First-principles data

4H-SiC (P63mc), F on C's site next to Mg on Si's site, in its lowest form at each charge by HSE06 hybrid DFT (remark: not checked against measurements) -> relaxation volume at charge -1, Fermi level at the top of the valence band 10.3 Å³, relaxation volume (charge state -1, electron reservoir at the CBM) 9.9 Å³, formation energy shift per percent of tensile biaxial (001) strain, q = -1, at EF = EV -65 meV/%, lowest slope of formation energy vs. tensile strain among defect orientations, uniaxial stress along [100], charge -1, Fermi level at the valence band maximum -62 meV/%, max ∂E_form/∂ε for [100] uniaxial stress, tension positive, maximum taken over orientations, charge state q = -1, εF = VBM 48 meV/%
monoclinic zirconia (P2_1/c, monoclinic), O–Ta complex (O(i)–Ta(Zr)), ground-state configuration in each charge state by HSE06 hybrid DFT (remark: not checked against measurements) -> relaxation volume at charge -1, Fermi level at the top of the valence band -3.6 Å³, relaxation volume (charge state -1, electron reservoir at the CBM) -3.1 Å³, formation energy shift per percent of tensile biaxial (001) strain, q = -1, at EF = EV 88 meV/%, rate of change of formation energy with axial tensile strain, stress applied along [100] only, charge -1, electron chemical potential at the valence band maximum 66 meV/%
α-Al2O3 (R-3c), Si on Al's site next to Si on Al's site, in its lowest form at each charge by HSE06 hybrid DFT (remark: not checked against measurements) -> relaxation volume at charge -2, Fermi level at the top of the valence band 21.5 Å³, relaxation volume (charge state -2, electron reservoir at the CBM) 5.1 Å³, formation energy shift per percent of tensile biaxial (001) strain, q = -2, at EF = EV -752 meV/%, rate of change of formation energy with axial tensile strain, stress applied along [100] only, charge -2, electron chemical potential at the valence band maximum -264 meV/%
wurtzite GaN (P63mc), Cd on Ga's site next to Mg on Ga's site, in its lowest form at each charge by HSE06 hybrid DFT (remark: the pair may not be bound; not checked against measurements) -> relaxation volume at charge -2, Fermi level at the top of the valence band 12.1 Å³, relaxation volume (charge state -2, electron reservoir at the CBM) -0.1 Å³, formation energy shift per percent of tensile biaxial (001) strain, q = -2, at EF = EV -206 meV/%, lowest slope of formation energy vs. tensile strain among defect orientations, uniaxial stress along [100], charge -2, Fermi level at the valence band maximum -71 meV/%, max ∂E_form/∂ε for [100] uniaxial stress, tension positive, maximum taken over orientations, charge state q = -2, εF = VBM -68 meV/%
m-hafnium oxide, Sr–Al complex (Sr(Hf)–Al(Hf)), ground-state configuration in each charge state by r2SCAN meta-GGA (remark: not checked against measurements) -> relaxation volume at charge -3, Fermi level at the top of the valence band 12.9 Å³, relaxation volume (charge state -3, electron reservoir at the CBM) 10.3 Å³, formation energy shift per percent of tensile biaxial (001) strain, q = -3, at EF = EV -183 meV/%, rate of change of formation energy with axial tensile strain, stress applied along [100] only, charge -3, electron chemical potential at the valence band maximum -195 meV/%
zinc-blende gallium phosphide, Te on the P site (Te(P)), ground-state configuration in each charge state by HSE06 hybrid DFT (remark: not checked against measurements) -> relaxation volume at charge +1, Fermi level at the top of the valence band 16.3 Å³, relaxation volume (charge state +1, electron reservoir at the CBM) 13.0 Å³, formation energy shift per percent of tensile biaxial (001) strain, q = +1, at EF = EV -102 meV/%, rate of change of formation energy with axial tensile strain, stress applied along [110] only, charge +1, electron chemical potential at the valence band maximum -50 meV/%
wurtzite AlN (P63mc), Mg on Al's site next to Y on Al's site, in its lowest form at each charge by r2SCAN meta-GGA (remark: not checked against measurements) -> V_rel (q = 0) 16.5 Å³, dE_f/dε for biaxial strain in the (001) plane, tension positive, q = 0 -440 meV/%, strain sensitivity of the defect formation energy under [100] uniaxial tensile stress, signed minimum over orientations (q = 0) -161 meV/%, strain sensitivity of the defect formation energy under [100] uniaxial tensile stress, signed maximum over orientations (q = 0) -149 meV/%
diamond cubic silicon, Se–Au complex (Se(Si)–Au(Si)), ground-state configuration in each charge state by HSE06 hybrid DFT (remark: the spin is unsure) -> relaxation volume at charge +1, Fermi level at the top of the valence band 9.0 Å³, relaxation volume (charge state +1, electron reservoir at the CBM) 6.2 Å³, formation energy shift per percent of tensile biaxial (001) strain, q = +1, at EF = EV -69 meV/%, lowest slope of formation energy vs. tensile strain among defect orientations, uniaxial stress along [110], charge +1, Fermi level at the valence band maximum -59 meV/%, max ∂E_form/∂ε for [110] uniaxial stress, tension positive, maximum taken over orientations, charge state q = +1, εF = VBM -6 meV/%
HZO (HfZrO4) (Pc, monoclinic), La–La complex (La(Zr)–La(Hf)), alloy with ordered site occupancies, energetically preferred defect structure taken separately for each charge by DD-r2SCAN (remark: the pair may not be bound; not checked against measurements) -> relaxation volume at charge -2, Fermi level at the top of the valence band 29.5 Å³, relaxation volume (charge state -2, electron reservoir at the CBM) 25.2 Å³, formation energy shift per percent of tensile biaxial (001) strain, q = -2, at EF = EV -517 meV/%, rate of change of formation energy with axial tensile strain, stress applied along [100] only, charge -2, electron chemical potential at the valence band maximum -114 meV/%
zinc-blende InP (F-43m), Os on In's site, in its lowest form at each charge by DD-r2SCAN -> V_rel (q = 0) -16.3 Å³, minimum dE_f/dε over defect orientations for biaxial tensile strain in the (001) plane, charge state 0 32 meV/%, maximum dE_f/dε over defect orientations for biaxial tensile strain in the (001) plane, charge state 0 82 meV/%, strain sensitivity of the defect formation energy under [110] uniaxial tensile stress, signed minimum over orientations (q = 0) -11 meV/%, strain sensitivity of the defect formation energy under [110] uniaxial tensile stress, signed maximum over orientations (q = 0) 43 meV/%
zinc-blende GaAs (F-43m), Cu on Ga's site next to interstitial Li, in its lowest form at each charge by HSE06 hybrid DFT -> V_rel (q = 0) 1.5 Å³, minimum dE_f/dε over defect orientations for biaxial tensile strain in the (001) plane, charge state 0 -12 meV/%, maximum dE_f/dε over defect orientations for biaxial tensile strain in the (001) plane, charge state 0 1 meV/%, strain sensitivity of the defect formation energy under [110] uniaxial tensile stress, signed minimum over orientations (q = 0) -26 meV/%, strain sensitivity of the defect formation energy under [110] uniaxial tensile stress, signed maximum over orientations (q = 0) 24 meV/%
bixbyite indium oxide (Ia-3, cubic), N–Ga complex (N(O)–Ga(In)), ground-state configuration in each charge state by r2SCAN meta-GGA (remark: not checked against measurements) -> V_rel (q = 0) -6.0 Å³